amorphous Ga-Zn-O with Ga:Zn = 2:1, Zn atom (bonded to 4 O; 3.45 Å from the defect) at an O vacancy holding one H (charge -1; as H on metal; the missing O was bonded to 3 Ga; nearest metals Ga at 1.4 Å, Ga at 1.6 Å, Ga at 2.2 Å, Ga at 3.4 Å and Zn at 3.4 Å); r²SCAN (remark: not checked against measurements; a learned potential made the glass; metals trap two of the electrons, and in HSE06 such forms are almost never as stable as charge +1; without the cell's charged background, about 0.2 eV higher per unit of positive charge; with the core hole its sign may differ); ΔE_B(Zn 1s, initial state) with respect to the pristine-film Zn average: -0.28 eV; initial-state zinc 1s core-electron binding energy minus that of the same atom without the defect: -0.36 eV
Heusler MgNi2In (Fm-3m); r²SCAN+SOC (remark: not checked against measurements); squared intraband plasma frequency in energy units, ħ²ω_p²: 42.6 eV²
cuprite (red copper oxide), Ni interstitial defect; r²SCAN with HSE06 band edges (remark: a lower state may be missing; a further charge may be stable); highest stable charge state: 1 e; minimum stable charge q_min: 0.00 e
V5Si3 (I4/mcm), r2SCAN structure; LAK + Boltzmann transport with a constant mean free path (remark: the same calculation in r2SCAN missed its lab check; the mean Hall coefficient's sign depends on the scattering that is assumed); weak-field ordinary Hall coefficient at 295 K with the magnetic field along the a axis: 1.96 ×10⁻¹⁰ m³/C; low-field ordinary R_H (295 K, H ∥ c): 0.975 ×10⁻¹⁰ m³/C; ordinary ⟨R_H⟩ (295 K, B → 0, orientation average): 1.63 ×10⁻¹⁰ m³/C
(111)-oriented polar orthorhombic HfO2 (space group Pca2_1) between short-circuited (0001)-oriented ruthenium electrodes, 6 cation planes thick, hcp Ru strained to fit the film, abrupt single-domain model, polarization counted from cubic fluorite, polarized from bottom to top, with one O vacancy just above cation plane 1 from the bottom (by its place in the cubic fluorite), on a site that is fourfold in the bulk, one per 45 Å², neutral cell, planes counted from the interface that the polarization points away from; r²SCAN+rVV10 (remark: not checked against measurements); electronic density of states D(E_F) in cation layer 1: 0.13 per eV per cation; electronic density of states D(E_F) in cation layer 2: 0.0063 per eV per cation; electronic density of states D(E_F) in cation layer 3: 0.00040 per eV per cation; electronic density of states D(E_F) in cation layer 4: 0.00036 per eV per cation; electronic density of states D(E_F) in cation layer 5: 0.0069 per eV per cation; electronic density of states D(E_F) in cation layer 6: 0.14 per eV per cation
carbon (Fd-3m, no. 227), Hg substitutional, total spin moment of 3 μB in the +1 charge state and 2 μB in the 0 charge state; DD-r²SCAN (remark: the spin is unsure; such values missed their lab check); FWHM at 0 K of the luminescence from electron capture by a centre of charge +1: 0.18 eV; luminescence band width at 0 K for capture of a hole by the defect with charge 0: 0.18 eV
the first transition state in the aqueous cleavage of the Si-Ge bond of Si(GeH3)(OH)2-GeH3 (a cluster model of SiGe) by HF with H3O⁺, 3 further explicit waters, etchant at 1 mol/L, its parts already together, associative path; at this point: Si-F forms and H transfer; B3LYP-D4/C-PCM; silicon–germanium separation along the bond to the leaving group: 2.430 Å; magnitude of the imaginary wavenumber: 148 cm-1; r(Si–F, forming): 2.098 Å; angle between the forming bond and the leaving-group bond: 176 °
pristine Mo(110), trimethylgallium adsorbed, 1.12 nm² surface unit cell, gas-phase pressure of 10 Pa; transition-state theory on optB88-vdW//r²SCAN+rVV10 (remark: not checked against measurements; a lower, reacted state exists); log10 of the equilibrium fractional coverage of the molecular (non-dissociated) precursor state at 250 °C, ignoring its reactions: -0.2
a parallel bilayer of WS2 with its upper layer shifted 1/6 of the cell's long diagonal from AbA AbA stacking, at -4% biaxial strain, sites lettered from the bottom, anions in capitals, AbA BcB is at 1/3; r²SCAN+rVV10 (remark: not checked against measurements); total energy relative to the AbA BcB configuration: 35.27 meV per unit cell; d_int (distance between the layers' facing atomic planes): 3.487 Å; Δφ (electrostatic potential in vacuum, above minus below): -6.8 mV
elementary step Mo(NH2)I* → MoI* + NH2* on the Mo/N termination of β-Mo2N(001); r²SCAN+rVV10//rev-vdW-DF2 (remark: the same calculation in rev-vdW-DF2 missed its lab check; the program warned about an electronic state); activation energy from the adsorbed reactant: 1.16 eV
decomposition of adsorbed SiCl3OC(CH3)(CHC(CH3)(O)) to adsorbed acetylacetonate and adsorbed SiCl3 on the silicon-terminated (011) surface of PtSi (indexed with b < a < c), acac: acetylacetonate; rev-vdW-DF2 (remark: this method missed its lab check; only an estimate, as no saddle converged); transition-state energy relative to the gas-phase reactant: -1.22 eV
Sc + Tc system (two neutral atoms in free space), for the lowest-energy unrestricted determinant found; scalar-relativistic PBE0 (remark: unlike r2SCAN's); number of spin-up minus spin-down electrons with the atoms 0.4 Å apart: 2
an isolated pair of neutral Li and Mo atoms, lowest electronic state found, relative to the separate atoms; scalar-relativistic LDA (remark: not checked against measurements); two-body interaction energy at 0.1 Å separation: 8634.6 eV; two-body interaction energy at 0.125 Å separation: 5960.1 eV; two-body interaction energy at 0.15 Å separation: 4310.9 eV; two-body interaction energy at 0.2 Å separation: 2511.9 eV; two-body interaction energy at 0.25 Å separation: 1628.6 eV; two-body interaction energy at 0.3 Å separation: 1120.2 eV
Sc on Mo's site in free-standing monolayer 2H-MoSe2; rev-vdW-DF2 (remark: such values missed their lab check); double acceptor level (−/2−) above E_v: 1.47 eV; double acceptor level (−/2−) below E_c: 0.02 eV; (-1/-2) charge transition level relative to the vacuum level: -4.06 eV
rock salt GaN with Zn on 4.17% of the cation sites and Ti on 4.17% of the cation sites, stress-free, one quasi-random Ga44Zn2Ti2N48 cell; r²SCAN+rVV10; mean net Bader charge of Ga: 1.76 e; mean net Bader charge of Ti: 2.11 e; mean net Bader charge of Zn: 1.22 e; mean net Bader charge of N: -1.75 e
second intermediate in the aqueous cleavage of the Si-O bond of Si(OH)2-O in the ring Si(OH)2O(SiH2O)4 (a cluster model of SiO2) by water (helped by H3PO4), 3 further explicit waters, etchant at 1 mol/L, associative path; at this point: adduct; ωB97M-V/SMD//B3LYP-D4; Wiberg bond index of the Si–O bond to the leaving group: 0.41; IAO charge on the central Si atom: 1.88 e; net atomic charge of the leaving O from IAO population analysis: -0.84 e
pristine Ru(0001), reaction Hf(NMe2)4 → C8H23HfN4* + H* (by C-H scission; Hf(NMe2)4 = tetrakis(dimethylamido)hafnium) at a full inhibitor layer of CF3COOH (bound by CF3COOH → C2O2F3* + ½ H2; 6.3 per nm²), less one molecule per cell,, 1.57 nm² supercell; r²SCAN+rVV10 (remark: not checked against measurements); E_TS relative to the separated reactants: -0.02 eV; transition-state destabilization by the inhibitor (positive if raised), inhibited minus uninhibited surface at their respective best sites: 3.56 eV; adsorbed-product state energy with respect to the isolated reactants: -1.12 eV
gallium mononitride, F interstitial defect, defects of charge -1 at 1×10²⁰ cm⁻³, no scattering by free electrons or holes, mean over crystal directions; PBEsol (partly with r²SCAN force constants) + T-matrix and Boltzmann transport (remark: the same calculation in r2SCAN missed its lab check on dopants that give free carriers; the defect's scattering is probably a little low); loss of lattice thermal conductivity (LTC) at room temperature: 31 %; defect-induced thermal resistivity at room temperature: 2.0 m K/kW
baddeleyite-type hafnium(IV) oxide, substitutional Rh impurity at the Hf site, total spin moment of 3 μB in the +2 charge state and 2 μB in the +1 charge state; DD-r²SCAN (remark: the same atoms are lower as another defect; the spin is unsure; a lower electronic state was found; from an extrapolated curve; such values missed their lab check); Franck–Condon energy E_FC in final charge state +2, from the ground-state geometry of initial charge state +1: 1.10 eV; dimensionless Huang–Rhys coupling constant S for the defect relaxing in charge state +2 from its charge +1 geometry: 34
the aqueous cleavage of the Si-Si bond of SiH(OH)-SiH2 in the ring SiH(OH)(SiH2)3 (a cluster model of amorphous silicon) by HF, 3 further explicit waters, etchant at 1 mol/L, associative path; LC-ωPBE-D3(BJ)/SMD//B3LYP-D4 (remark: this method missed its lab check); ΔG‡ at 25 °C (maximum rise in G from the reactants or any prior minimum): 65.2 kJ/mol; decadic logarithm of the Eyring–Polanyi rate per bond in s⁻¹ at 25 °C with etchant at 1 mol dm⁻³: 1.4
NH2/NH-terminated β-Si3N4(0001) (6.0 NH2 nm⁻², 6.0 NH nm⁻²), band of the bend of CH bonded to two C and Hf (the 4th highest in wavenumber of 5 such; 2 modes per cell) at the reacting site after the step N-H* + HfCp(NMe2)3 → N-Hf(C5H5)(NMe2)2* + HNMe2, cell area 1.5 nm²; r²SCAN+rVV10 (remark: not checked against measurements; the product may have lower forms); out-of-plane IR intensity per cell: 4.2 km/mol
native oxide of tungsten, modeled as amorphous WO3 with 4.1 OH per nm², tricarbonyl(trimethylenemethane)ruthenium adsorbed on a full inhibitor layer of trimethoxy(propyl)silane (bound by Si(nPr)(OMe)3 + H* → SiC5H13O2* + CH4O; 2.0 per nm²), less one molecule per cell,, 1.46 nm² supercell; r²SCAN+rVV10 (remark: not checked against measurements; one patch of a glass that a learned potential made); energy of molecular adsorption, with negative values meaning bound: -0.82 eV
gaseous FeH(CO)2⁻, anion of: dicarbonylhydridoiron; ωB97M-V//ωB97X-D3(BJ) (remark: spin-contaminated); ground-state multiplicity: 3
hydroxylated α-cristobalite SiO2(101) (4.9 OH/nm², single silanols), etch step (*O)2SiF2 + MeOH(g) → (*O)SiF2(OCH3) + *OH (MeOH breaking the Si-O back bond; once the site has reacted with 1 HF), 1.63 nm² surface cell; transition-state theory on HSE06-D3(BJ)//r²SCAN+rVV10 with a CCSD(T) cluster correction (remark: r2SCAN+rVV10 missed its lab check on barriers; a higher saddle may lie on the way); common logarithm of the rate in s⁻¹ per empty site for crossing the barrier from the gas at 1 Torr and 250 °C: -5.3; common logarithm of the rate in s⁻¹ per empty site for crossing the barrier from the gas at 1 Torr and 600 °C: -2.7; log10 of the rate constant in s⁻¹ for reaction from the adsorbed state at 25 °C: -11.1; log10 of the rate constant in s⁻¹ for reaction from the adsorbed state at 250 °C: -1.4; log10 of the rate constant in s⁻¹ for reaction from the adsorbed state at 600 °C: 3.7
the gas-phase ligand exchange RuCp2 + AlH3 → RuHCp + AlH2Cp; ωB97M-V//ωB97X-D3(BJ) (remark: not checked against measurements); H(products) − H(reactants) at 298 K: 276.6 kJ/mol; Gibbs free energy of reaction at 100 °C and 1 bar: 247.7 kJ/mol; Gibbs free energy of reaction at 200 °C and 1 bar: 240.2 kJ/mol; Gibbs free energy of reaction at 300 °C and 1 bar: 232.8 kJ/mol; Gibbs free energy of reaction at 400 °C and 1 bar: 225.4 kJ/mol
tungsten monocarbide (P-6m2, no. 187), free-standing 0.46 nm diameter [10-10] nanowire, 8 atoms/cell, cell formula W4C4; RPBE on rescaled r²SCAN geometries (remark: partly reconstructed from the ideal cut); Fermi-level density of states D(E_F) after broadening (E_F lying in the energy gap): 0.0008 states/(eV atom)
SiBrN(CH3)2–MoSi2(110) adsorption system (tetragonal substrate, molybdenum/silicon surface termination); rev-vdW-DF2 (remark: this method missed its lab check); formation energy, gas references CH4, NH3, SiH4, HBr and H2: -0.94 eV
germanium-doped silicon (Fd-3m) with a substitutional dopant concentration of 9.2×10²⁰ cm⁻³ (1.85 at.%), periodic dopants in charge state q = 0, undoped lattice parameters from r2SCAN, w/o SOC; LAK on r²SCAN geometries (remark: not checked against measurements); conduction band velocity normalized to the undoped band's at the level one electron per dopant would reach (corrected for the dopant array's band folding): 1; unfolded conduction band (CB) weight at the Fermi level for an electron density equal to the dopant density: 100 %; Ge character of the conduction band at the Fermi level corresponding to one electron per dopant: 2.0 %; site-projected conduction-band weight (replaced atom, before doping, at the level reached with one electron per dopant): 1.9 %
InGaZnO4 (amorphous, initially bare) after 2-for-1 substitution of F for O at 3.4 O sites per square nanometer, reaction O(surface) + F2(g) → 2 F(surface) + 1/2 O2(g), 1.16 nm² surface cell; RPBE//r²SCAN+rVV10 (remark: not checked against measurements; a rebuilt layer, which a real surface needn't reach; one patch of a glass that a learned potential made); average reaction energy from zero to this coverage: -4.43 eV
acid ionization [MoOF3(OH)(H2O)](aq) ⇌ H⁺(aq) + [MoO2F3(H2O)]⁻(aq); r²SCAN-D4/SMD//B3LYP-D4 with no outer waters and a literature proton hydration energy (remark: the same calculation in ωB97M-V/SMD missed its lab check; the method's mean absolute error on like measurements is 4.0 log units); pKa (25 °C): -6.2
gas-phase dissociative ionization e⁻ + ZnMe(OEt) → ZnMe + OEt⁺ (rearranged) + 2 e⁻; r²SCAN-D4//ωB97X-D3(BJ) (remark: not checked against measurements); 0 K thermochemical threshold energy: 9.97 eV
gas-phase reaction Ru(EtCp)2 → Ru(EtCp) + EtCp; a collision-limit estimate on r²SCAN-D4//PBE0-D3(BJ) with Lindemann falloff (remark: not checked against measurements); upper-limit log10 k (k in s⁻¹) at 300 °C with 100 Pa of N2 as bath gas: -29.4